Calculated properties

[BEEF-vdW] CoTi2 (space group I4/mmm), (100) surface plane, 11.8 Å thick film (remark: doubtful: it includes the strain energy of another functional's geometry): surface energy = 2.44 J/m²
[GGA-PBEsol] SrV2O6 (space group C2/m), (110) surface, 6.7 Å film: surface energy = 0.31 J/m²
[r²SCAN] MoTa (space group Pmmm), (110) surface plane, 11.7 Å thick film: surface energy = 3.15 J/m²
[GGA-PBEsol] Sb6S2Te7 (space group C2/m), (110) surface plane, 8.2 Å thick film: surface energy = 0.31 J/m²
[LDA] AlZnCa4 (space group P4/mmm), (110) surface plane, 7.8 Å thick film (remark: doubtful: it includes the strain energy of another functional's geometry): surface energy = 0.69 J/m²
[SevenNet-0 (machine-learned potential)] Cd2Gd (space group P6/mmm), (11-20) surface plane, 7.4 Å thick film: surface energy = 0.63 J/m²
[r²SCAN+rVV10] Ni3Nb (space group P63/mmc), (0001) surface plane, 8.5 Å thick film: surface energy = 2.62 J/m²
[HSE] SrZn2Al5 (space group Immm), (010) surface, 14.6 Å film (remark: doubtful: it includes the strain energy of another functional's geometry): surface energy = 0.88 J/m²
[GGA-PBEsol] ScInTe2 (space group R-3m), (10-10) surface, 10.8 Å film: surface energy = 0.70 J/m²
[HSE] NaKC2 (space group Pnma), (010) surface plane, 5.4 Å thick film: surface energy = 0.37 J/m²
[WC] PdPtLa2Mg4 (space group Amm2), (010) surface plane, 6.4 Å thick film (remark: doubtful: it includes the strain energy of another functional's geometry): surface energy = 1.17 J/m²
[HSE] In2Au6Pd (space group C2/m), (010) surface plane, 6.2 Å thick film (remark: doubtful: it includes the strain energy of another functional's geometry): surface energy = 0.98 J/m²
[vdW-DF-cx] ZrTi2VN4 (space group R-3m), (11-20) surface, 7.5 Å film (remark: doubtful: it includes the strain energy of another functional's geometry): surface energy = 3.03 J/m²
[vdW-DF2] V7Ge (space group I4/mmm), (100) surface plane, 8.4 Å thick film (remark: doubtful: it includes the strain energy of another functional's geometry): surface energy = 1.84 J/m²
[BEEF-vdW] Ga4PdSc5 (space group P4/mmm), (110) surface plane, 4.7 Å thick film (remark: doubtful: it includes the strain energy of another functional's geometry): surface energy = 1.23 J/m²
[PET-OMAD-S (machine-learned potential)] Pt2Cu3Al2 (space group R3m), (11-20) surface, 5.5 Å film: surface energy = 1.69 J/m²
[GGA-PBEsol] AlYCO (space group R-3m), (11-20) surface plane, 6.9 Å thick film: surface energy = 1.82 J/m²
[SevenNet-0 (machine-learned potential)] YCoGa (space group P-62m), (10-10) surface, 17.9 Å film: surface energy = 1.23 J/m²
[MACE-MPA-0 (machine-learned potential)] body-centered tetragonal Ga, (110) surface plane, 6.0 Å thick film: surface energy = 0.51 J/m² [experiment: Ga (Cmce): mean surface energy = 0.767 J/m² (283 to 293 K)]
[PET-OMat-S (machine-learned potential)] Pd6Ge2Sb (space group P-62m), (10-10) surface, 18.5 Å film: surface energy = 1.16 J/m²
[r²SCAN] Ti3C (space group Immm), (100) surface, 9.1 Å film: surface energy = 2.67 J/m²
[HSEsol] Bi3Sr2 (space group Pnna), (001) surface plane, 6.6 Å thick film (remark: doubtful: it includes the strain energy of another functional's geometry): surface energy = 0.71 J/m²
[GGA-PBEsol] GaZn2NO2 (space group Cmc21), (100) surface plane, 9.6 Å thick film: surface energy = 0.86 J/m²
[r²SCAN] Ti3Se4 (space group C2/m), (010) surface plane, 3.5 Å thick film: surface energy = 0.50 J/m²